At the r2SCAN level, Co3Al9Si (P63/mmc, hexagonal) shows an unscreened Drude plasma energy of 3.58 eV, a minimum unscreened plasma energy over polarizations of 3.26 eV, a lowest-energy plasmon of 18.93 eV, a localized surface plasmon resonance quality factor −ε_1/ε_2 at 633 nm of 0.04, a total solar absorptance of an opaque surface of 38 % and a fraction of daylight transmitted by a 10-nm-thick film of 16 %.